Calculated properties

1. amorphous ternary oxide containing indium and zinc in a mole ratio of 5 to 1, O atom (neighbours In at 2.12 Å (which has 5 O), In at 2.18 Å (5 O), In at 2.18 Å (6 O), In at 2.24 Å (6 O)), pristine, quenched model 5, 1 eV broadening, energies calibrated against the measured ZnO peak: r2SCAN with a full core hole (remark: such values missed their lab check; a learned potential made the glass) O K-edge XANES onset energy at σ = 0.25 Mb 531.52 eV, normalized first moment of the O K-edge XAS spectrum over 528–548 eV 538.46 eV, O K-edge XAS peak position (1st of 2 peaks) 533.3 eV, energy position of oxygen K-edge XANES peak 2 of 2 540.4 eV
2. amorphous ternary oxide containing gallium and zinc in a mole ratio of 2 to 1, O atom (of a hydroxyl; neighbours Ga at 1.89 Å (which has 4 O), Ga at 1.89 Å (4 O); H at 1.048 Å; 1.05 Å from the defect) at interstitial H (charge +1; as a hydroxyl; nearest metals Ga at 2.2 Å, Ga at 2.3 Å, Ga at 2.6 Å, Ga at 2.8 Å and Ga at 3.4 Å), broadening width 1 eV, energies corrected to reproduce the experimental peak in ZnO: r2SCAN with half a core hole (remark: such values missed their lab check; a learned potential made the glass) O K-edge XANES onset energy at σ = 0.25 Mb 533.99 eV, normalized first moment of the O K-edge XAS spectrum over 528–548 eV 540.47 eV, O K-edge XAS peak position (1st of 2 peaks) 538.3 eV, energy position of oxygen K-edge XANES peak 2 of 2 542.0 eV
3. a-InGaZnO$_{4}$ cooled at a rate of 3 × 10¹² K/s, O atom (neighbours Zn at 1.99 Å (which has 4 O), In at 2.04 Å (4 O), In at 2.10 Å (5 O); 2.31 Å from the defect) at an O vacancy (charge +2; the missing O was bonded to 2 In, 1 Ga and 1 Zn; nearest metals In at 2.3 Å, Zn at 2.4 Å, In at 2.4 Å, Ga at 2.7 Å and Zn at 3.2 Å), broadening width 1 eV, energies corrected to reproduce the experimental peak in ZnO: r2SCAN with a full core hole (remark: such values missed their lab check; a learned potential made the glass) O K-edge XANES onset energy at σ = 0.25 Mb 530.44 eV, normalized first moment of the O K-edge XAS spectrum over 528–548 eV 538.07 eV, O K-edge XAS peak position (1st of 5 peaks) 530.7 eV, energy position of oxygen K-edge XANES peak 2 of 5 532.6 eV, E$_{peak}$ (O K-edge absorption, peak 3 of 5) 535.2 eV, energy position of peak 4 of 5 in the O K-edge X-ray absorption near-edge structure 540.7 eV
4. amorphous ternary oxide containing indium and zinc in a mole ratio of 1 to 2, O atom (neighbours Zn at 1.83 Å (which has 3 O), Zn at 2.07 Å (4 O), Zn at 2.08 Å (4 O), Zn at 2.09 Å (4 O); 2.38 Å from the defect) at an O vacancy (charge +2; the missing O was bonded to 1 In and 3 Zn; nearest metals Zn at 2.1 Å, Zn at 2.3 Å, In at 2.6 Å, Zn at 2.9 Å and Zn at 2.9 Å), broadening width 1 eV, energies corrected to reproduce the experimental peak in ZnO: r2SCAN with a full core hole (remark: such values missed their lab check; a learned potential made the glass) O K-edge XANES onset energy at σ = 0.25 Mb 531.51 eV, normalized first moment of the O K-edge XAS spectrum over 528–548 eV 538.43 eV, O K-edge XAS peak position (1st of 3 peaks) 533.3 eV, energy position of oxygen K-edge XANES peak 2 of 3 537.9 eV, E$_{peak}$ (O K-edge absorption, peak 3 of 3) 543.7 eV
5. amorphous multicomponent oxide with In, Ga and Zn cations in a mole ratio of 2:3:1, O atom (of a hydroxyl; neighbours Ga at 1.88 Å (which has 5 O), In at 2.21 Å (6 O); H at 0.971 Å; 0.97 Å from the defect) at interstitial H (charge +1; as a hydroxyl; nearest metals Ga at 2.4 Å, In at 2.4 Å, Zn at 2.5 Å, Ga at 2.6 Å and Ga at 2.9 Å), broadening width 1 eV, energies corrected to reproduce the experimental peak in ZnO: r2SCAN with a full core hole (remark: such values missed their lab check; a learned potential made the glass) O K-edge XANES onset energy at σ = 0.25 Mb 533.82 eV, normalized first moment of the O K-edge XAS spectrum over 528–548 eV 539.41 eV, O K-edge XAS peak position (1st of 3 peaks) 536.4 eV, energy position of oxygen K-edge XANES peak 2 of 3 539.3 eV, E$_{peak}$ (O K-edge absorption, peak 3 of 3) 543.2 eV
6. amorphous ternary oxide containing indium and gallium in a mole ratio of 1 to 2, O atom (neighbours Ga at 1.83 Å (which has 4 O), Ga at 1.93 Å (4 O), Ga at 1.94 Å (5 O)), pristine, quenched model 6, 1 eV broadening, energies calibrated against the measured ZnO peak: LAK with a full core hole on r2SCAN geometries (remark: such values missed their lab check; a learned potential made the glass) O K-edge XANES onset energy at σ = 0.25 Mb 532.96 eV, normalized first moment of the O K-edge XAS spectrum over 528–548 eV 538.52 eV, O K-edge XAS peak position (1st of 3 peaks) 535.1 eV, energy position of oxygen K-edge XANES peak 2 of 3 538.0 eV, E$_{peak}$ (O K-edge absorption, peak 3 of 3) 546.0 eV
7. amorphous ternary oxide containing gallium and zinc in a mole ratio of 5 to 1, O atom (neighbours Ga at 1.88 Å (which has 4 O), Ga at 1.98 Å (4 O), Zn at 2.00 Å (4 O)), pristine, quenched model 8, 1 eV broadening, energies calibrated against the measured ZnO peak: LAK with a full core hole on r2SCAN geometries (remark: such values missed their lab check; a learned potential made the glass) O K-edge XANES onset energy at σ = 0.25 Mb 532.31 eV, normalized first moment of the O K-edge XAS spectrum over 528–548 eV 538.45 eV, O K-edge XAS peak position (1st of 3 peaks) 534.0 eV, energy position of oxygen K-edge XANES peak 2 of 3 538.5 eV, E$_{peak}$ (O K-edge absorption, peak 3 of 3) 543.6 eV
8. amorphous ternary oxide containing indium and gallium in a mole ratio of 2 to 1, O atom (neighbours Ga at 1.86 Å (which has 4 O), In at 2.25 Å (5 O), In at 2.35 Å (6 O), In at 2.41 Å (6 O); 2.4 Å from the defect) at an O vacancy (charge 0; the missing O was bonded to 1 In and 2 Ga; nearest metals Ga at 1.7 Å, Ga at 2.0 Å, In at 2.4 Å, In at 2.9 Å and Ga at 3.7 Å), broadening width 1 eV, energies corrected to reproduce the experimental peak in ZnO: LAK with a full core hole on r2SCAN geometries (remark: such values missed their lab check; a learned potential made the glass; it may ionize in a larger cell) O K-edge XANES onset energy at σ = 0.25 Mb 531.12 eV, normalized first moment of the O K-edge XAS spectrum over 528–548 eV 538.41 eV, O K-edge XAS peak position (1st of 3 peaks) 532.9 eV, energy position of oxygen K-edge XANES peak 2 of 3 540.0 eV, E$_{peak}$ (O K-edge absorption, peak 3 of 3) 547.2 eV
9. amorphous multicomponent oxide with In, Ga and Zn cations in a mole ratio of 1:4:1, O atom (neighbours Ga at 1.89 Å (which has 4 O), Ga at 1.90 Å (5 O), In at 2.18 Å (6 O)), pristine, quenched model 1, 1 eV broadening, energies calibrated against the measured ZnO peak: r2SCAN with a full core hole (remark: such values missed their lab check; a learned potential made the glass) O K-edge XANES onset energy at σ = 0.25 Mb 532.88 eV, normalized first moment of the O K-edge XAS spectrum over 528–548 eV 538.55 eV, O K-edge XAS peak position (1st of 2 peaks) 534.7 eV, energy position of oxygen K-edge XANES peak 2 of 2 539.1 eV